Simulation summary

Crystal & System & Method & Remark & Result \\
\hline
amorphous HfO$_2$ with 6.7 OH/nm² & dimethylbis(methylcyclopentadienyl)hafnium adsorbed on a full inhibitor layer of acetic acid (bound by AcOH + OH* → C2H3O2* + H2O; 6.7 per nm²), 1.19 nm² supercell & transition-state theory on rev-vdW-DF2//r²SCAN+rVV10 & not checked against measurements; one patch of a glass that a learned potential made; with estimated vibrations & molecular desorption activation energy from the local Arrhenius slope at 250 °C 0.62 eV; lg(k$_{des}$/s⁻¹), molecular desorption, T = 150 °C 10.9; lg(k$_{des}$/s⁻¹), molecular desorption, T = 250 °C 12.3 \\
amorphous SiO2 with 4.1 OH per nm² & Mo(CO)6 adsorbed on a full inhibitor layer of trimethoxy(phenyl)silane (bound by SiPh(OMe)3 + H* → SiC8H11O2* + CH4O; 2.1 per nm²), less one molecule per cell,, 1.45 nm² cell & transition-state theory on optB88-vdW//r²SCAN+rVV10 & not checked against measurements; one patch of a glass that a learned potential made; the reference layer relaxed to a lower form; the slab has a lower form; with estimated vibrations & molecular desorption activation energy from the local Arrhenius slope at 250 °C 0.85 eV; lg(k$_{des}$/s⁻¹), molecular desorption, T = 150 °C 6.3; lg(k$_{des}$/s⁻¹), molecular desorption, T = 250 °C 8.2; lg(k$_{des}$/s⁻¹), molecular desorption, T = 350 °C 9.5 \\
TiN(100) (clean surface) & bis(cyclopentadienyl)ruthenium adsorbed on a full inhibitor layer of butanethiol (bound by BuSH → C4H9S* + ½ H2; 5.6 per nm²), 1.78 nm² supercell & transition-state theory on optB88-vdW//r²SCAN+rVV10 & not checked against measurements; the reference layer relaxed to a lower form; with estimated vibrations & molecular desorption activation energy from the local Arrhenius slope at 250 °C 0.46 eV; lg(k$_{des}$/s⁻¹), molecular desorption, T = 150 °C 10.7; lg(k$_{des}$/s⁻¹), molecular desorption, T = 250 °C 11.8; lg(k$_{des}$/s⁻¹), molecular desorption, T = 350 °C 12.5 \\
amorphous Al$_2$O$_3$ with 7.2 OH/nm² & bis(ethylbenzene)molybdenum adsorbed on a full inhibitor layer of (dimethylamino)trimethylsilane (bound by SiMe3(NMe2) + H* → SiC3H9* + C2H7N; 2.7 per nm²), 1.11 nm² supercell & transition-state theory on r²SCAN+rVV10 & not checked against measurements; crowded by its periodic images; one patch of a glass that a learned potential made; the slab has a lower form; with estimated vibrations & molecular desorption activation energy from the local Arrhenius slope at 250 °C 0.72 eV; log10 of the pre-exponential factor for molecular desorption in s⁻¹ at 250 °C 18.4; lg(k$_{des}$/s⁻¹), molecular desorption, T = 150 °C 9.8; lg(k$_{des}$/s⁻¹), molecular desorption, T = 250 °C 11.5; lg(k$_{des}$/s⁻¹), molecular desorption, T = 350 °C 12.6 \\
bare Mo(110) surface & MoO2Br2 adsorbed on a full inhibitor layer of aniline (bound by aniline → C6H6N* + ½ H2; 2.6 per nm²), 1.54 nm² supercell & transition-state theory on rev-vdW-DF2//r²SCAN+rVV10 & not checked against measurements; the adsorbed precursor has a lower state, perhaps behind a barrier; the inhibitors move aside, over an unknown barrier; with estimated vibrations & molecular desorption activation energy from the local Arrhenius slope at 400 °C 0.79 eV; lg(k$_{des}$/s⁻¹), molecular desorption, T = 250 °C 10.6; lg(k$_{des}$/s⁻¹), molecular desorption, T = 400 °C 12.3 \\
amorphous Si3N4 with 4.3 NH2 and 4.3 NH per nm² & MoCl5 adsorbed on a full inhibitor layer of acetic acid (bound by AcOH + NH2* → C2H3O2* + NH3; 4.3 per nm²), 1.16 nm² cell & transition-state theory on HSE06-D3(BJ)//r²SCAN+rVV10 & not checked against measurements; one patch of a glass that a learned potential made; the slab has a lower form; with estimated vibrations & molecular desorption activation energy from the local Arrhenius slope at 400 °C 0.82 eV; lg(k$_{des}$/s⁻¹), molecular desorption, T = 250 °C 11.1; lg(k$_{des}$/s⁻¹), molecular desorption, T = 400 °C 12.9 \\
bare Cu(111) surface & tetrakis(tert-butoxo)hafnium adsorbed on a full inhibitor layer of 3-hexyne (bound by hexyne → C6H9* + ½ H2; 2.7 per nm²), less one molecule per cell,, 1.48 nm² supercell & transition-state theory on r²SCAN+rVV10 & not checked against measurements; with estimated vibrations & molecular desorption activation energy from the local Arrhenius slope at 250 °C 0.93 eV; log10 of the pre-exponential factor for molecular desorption in s⁻¹ at 250 °C 20.8; lg(k$_{des}$/s⁻¹), molecular desorption, T = 150 °C 9.7; lg(k$_{des}$/s⁻¹), molecular desorption, T = 250 °C 11.8 \\
bare Ru(0001) surface & (cyclopentadienyl)tris(dimethylamido)hafnium adsorbed on a full inhibitor layer of butanal (bound by butanal → C4H7O* + ½ H2; 3.8 per nm²), less one molecule per cell,, 1.57 nm² supercell & transition-state theory on optB88-vdW//r²SCAN+rVV10 & not checked against measurements; the inhibitors move aside, over an unknown barrier; with estimated vibrations & molecular desorption activation energy from the local Arrhenius slope at 250 °C 1.03 eV; lg(k$_{des}$/s⁻¹), molecular desorption, T = 150 °C 6.8; lg(k$_{des}$/s⁻¹), molecular desorption, T = 250 °C 9.2; lg(k$_{des}$/s⁻¹), molecular desorption, T = 350 °C 10.8 \\
bare W(110) surface & methoxo(methyl)bis(methylcyclopentadienyl)hafnium adsorbed on a full inhibitor layer of aniline (bound by aniline → C6H6N* + ½ H2; 2.0 per nm²), less one molecule per cell,, 1.48 nm² supercell & transition-state theory on rev-vdW-DF2//r²SCAN+rVV10 & not checked against measurements; with estimated vibrations & molecular desorption activation energy from the local Arrhenius slope at 250 °C 1.73 eV; lg(k$_{des}$/s⁻¹), molecular desorption, T = 150 °C 1.5; lg(k$_{des}$/s⁻¹), molecular desorption, T = 250 °C 5.4; lg(k$_{des}$/s⁻¹), molecular desorption, T = 350 °C 8.1 \\
hydroxylated monoclinic ZrO$_2$($\bar{1}$11) with 4.5 bridging OH nm⁻² & bis(ethylcyclopentadienyl)ruthenium adsorbed on a full inhibitor layer of butanethiol (bound by BuSH + OH* → C4H9S* + H2O; 3.0 per nm²), 1.33 nm² supercell & transition-state theory on rev-vdW-DF2//r²SCAN+rVV10 & not checked against measurements; with estimated vibrations & molecular desorption activation energy from the local Arrhenius slope at 250 °C 0.64 eV; lg(k$_{des}$/s⁻¹), molecular desorption, T = 150 °C 10.6; lg(k$_{des}$/s⁻¹), molecular desorption, T = 250 °C 12.1; lg(k$_{des}$/s⁻¹), molecular desorption, T = 350 °C 13.1 \\
amorphous TiO$_2$ with 4.1 OH/nm² & HfCl4 adsorbed on a full inhibitor layer of butylphosphonic acid (bound by BuPO3H2 + OH* → PC4H10O3* + H2O; 3.4 per nm²), less one molecule per cell,, 1.46 nm² supercell & transition-state theory on optB88-vdW//r²SCAN+rVV10 & not checked against measurements; a better pose may have been missed; one patch of a glass that a learned potential made; the reference layer relaxed to a lower form; with estimated vibrations & molecular desorption activation energy from the local Arrhenius slope at 250 °C 1.37 eV; lg(k$_{des}$/s⁻¹), molecular desorption, T = 150 °C 0.8; lg(k$_{des}$/s⁻¹), molecular desorption, T = 250 °C 4.0; lg(k$_{des}$/s⁻¹), molecular desorption, T = 350 °C 6.1 \\
OH-terminated a-MoO$_3$ (4.1 OH/nm²) as a model for molybdenum native oxide & MoO2Cl2 adsorbed on a full inhibitor layer of aniline (bound by aniline + OH* → C6H6N* + H2O; 2.7 per nm²), less one molecule per cell,, 1.46 nm² supercell & transition-state theory on HSE06-D3(BJ)//r²SCAN+rVV10 & not checked against measurements; a structure isn't fully relaxed; one patch of a glass that a learned potential made; with estimated vibrations & molecular desorption activation energy from the local Arrhenius slope at 400 °C 1.13 eV; lg(k$_{des}$/s⁻¹), molecular desorption, T = 250 °C 6.4; lg(k$_{des}$/s⁻¹), molecular desorption, T = 400 °C 8.9; lg(k$_{des}$/s⁻¹), molecular desorption, T = 550 °C 10.4 \\